{"compound": "non-crystalline InGaZnO4", "system": "Zn atom (bonded to 4 O; 3.28 Å from the defect) at interstitial H (charge +1; as a hydroxyl; nearest metals Ga at 2.5 Å, In at 2.6 Å, In at 2.7 Å, In at 2.9 Å and Ga at 2.9 Å)", "method": "r2SCAN meta-GGA", "remark": "such values missed their lab check; a learned potential made the glass; includes a lasting rearrangement of the glass", "⁶⁷Zn quadrupole coupling C_Q (eQV_zz/h) [MHz]": -29.0, "electric-field-gradient (EFG) asymmetry η": 0.70}